First-principles data

amorphous InGaZnO4 with a low mass density of 5.24 g cm⁻³, O atom (bonded to 1 In, 1 Ga and 2 Zn; 3.19 Å from the defect) at an O vacancy (charge +2; the missing O was bonded to 1 In, 1 Ga and 1 Zn; nearest metals In at 2.5 Å, Zn at 2.7 Å, Ga at 2.8 Å, Zn at 3.0 Å and In at 3.1 Å) by DFT-r2SCAN (remark: not checked against measurements; a learned potential made the glass; without the cell's charged background, about 0.2 eV higher per unit of positive charge; with the core hole its sign may differ) -> initial-state O 1s binding energy relative to the average for oxygen in the defect-free film 0.68 eV, initial-state O 1s core-level binding energy shift relative to the same atom in the defect-free structure 0.00 eV
amorphous Ga-Zn-O with Ga:Zn = 5:1, O atom (bonded to 3 Ga; to 3 Ga and 1 Zn without the defect; 2.75 Å from the defect) at an O vacancy holding one H (charge -1; as H on metal; the missing O was bonded to 3 Ga; nearest metals Ga at 1.6 Å, Ga at 1.8 Å, Ga at 2.1 Å, Ga at 3.4 Å and Ga at 3.4 Å) by DFT-r2SCAN (remark: not checked against measurements; a learned potential made the glass; metals trap two of the electrons, and in HSE06 such forms are almost never as stable as charge +1; without the cell's charged background, about 0.2 eV higher per unit of positive charge; with the core hole its sign may differ) -> initial-state O 1s binding energy relative to the average for oxygen in the defect-free film 0.40 eV, initial-state O 1s core-level binding energy shift relative to the same atom in the defect-free structure -0.37 eV
amorphous In-Ga-Zn oxide (In:Ga:Zn = 1:1:4), O atom (bonded to 2 In, 1 Ga and 1 Zn; 2.95 Å from the defect) at an O vacancy (charge 0; the missing O was bonded to 1 In and 3 Zn; nearest metals Zn at 1.5 Å, Zn at 1.7 Å, Zn at 1.8 Å, In at 2.3 Å and Zn at 3.3 Å) by DFT-r2SCAN (remark: not checked against measurements; a learned potential made the glass; with the core hole its sign may differ) -> initial-state O 1s binding energy relative to the average for oxygen in the defect-free film 0.35 eV, initial-state O 1s core-level binding energy shift relative to the same atom in the defect-free structure 0.13 eV
amorphous indium gallium zinc oxide with an atomic ratio of In:Ga:Zn = 1:3:6, O atom (bonded to 1 In and 3 Zn; 3.41 Å from the defect) at interstitial H (charge -1; as H on metal; nearest metals Zn at 1.7 Å, In at 1.8 Å, In at 2.7 Å, Zn at 3.3 Å and In at 3.4 Å) by DFT-r2SCAN (remark: not checked against measurements; a learned potential made the glass; usually not the lowest form at this charge; without the cell's charged background, about 0.2 eV higher per unit of positive charge; with the core hole its sign may differ) -> initial-state O 1s binding energy relative to the average for oxygen in the defect-free film -0.21 eV, initial-state O 1s core-level binding energy shift relative to the same atom in the defect-free structure -0.03 eV
amorphous indium gallium zinc oxide with an atomic ratio of In:Ga:Zn = 3:2:1, O atom (bonded to 2 In and 1 Ga; 2.84 Å from the defect) at interstitial H (charge -1; as H on metal; nearest metals Ga at 1.6 Å, In at 2.5 Å, In at 2.7 Å, Ga at 3.2 Å and Ga at 3.3 Å) by DFT-r2SCAN (remark: not checked against measurements; a learned potential made the glass; usually not the lowest form at this charge; includes a lasting rearrangement of the glass; without the cell's charged background, about 0.2 eV higher per unit of positive charge; with the core hole its sign may differ) -> initial-state O 1s binding energy relative to the average for oxygen in the defect-free film 0.06 eV, initial-state O 1s core-level binding energy shift relative to the same atom in the defect-free structure -0.16 eV
amorphous indium gallium zinc oxide with an atomic ratio of In:Ga:Zn = 2:1:2, O atom (bonded to 2 In, 1 Ga and 1 Zn; 2.67 Å from the defect) at an O vacancy holding one H (charge -1; as H on metal; the missing O was bonded to 2 Ga and 1 Zn; nearest metals Zn at 1.7 Å, Ga at 1.8 Å, Ga at 2.6 Å, Zn at 2.9 Å and In at 3.2 Å) by DFT-r2SCAN (remark: not checked against measurements; a learned potential made the glass; it may ionize in a larger cell; metals trap two of the electrons, and in HSE06 such forms are almost never as stable as charge +1; includes a lasting rearrangement of the glass; without the cell's charged background, about 0.2 eV higher per unit of positive charge; with the core hole its sign may differ) -> initial-state O 1s binding energy relative to the average for oxygen in the defect-free film 0.18 eV, initial-state O 1s core-level binding energy shift relative to the same atom in the defect-free structure -0.07 eV
amorphous In2O3, O atom (bonded to 4 In; 3.53 Å from the defect) at interstitial H (charge -1; as H on metal; nearest metals In at 1.8 Å, In at 2.2 Å, In at 2.8 Å, In at 3.4 Å and In at 3.5 Å) by DFT-r2SCAN (remark: not checked against measurements; a learned potential made the glass; usually not the lowest form at this charge; without the cell's charged background, about 0.2 eV higher per unit of positive charge; with the core hole its sign may differ) -> initial-state O 1s binding energy relative to the average for oxygen in the defect-free film 0.21 eV, initial-state O 1s core-level binding energy shift relative to the same atom in the defect-free structure -0.03 eV
amorphous In-Ga-O with In:Ga = 1:1, O atom (bonded to 1 In and 2 Ga; 3.63 Å from the defect) at an O vacancy (charge 0; the missing O was bonded to 3 In and 1 Ga; nearest metals Ga at 1.8 Å, In at 1.8 Å, In at 2.2 Å, In at 2.5 Å and Ga at 3.3 Å) by DFT-r2SCAN (remark: not checked against measurements; a learned potential made the glass; with the core hole its sign may differ) -> initial-state O 1s binding energy relative to the average for oxygen in the defect-free film 0.01 eV, initial-state O 1s core-level binding energy shift relative to the same atom in the defect-free structure -0.19 eV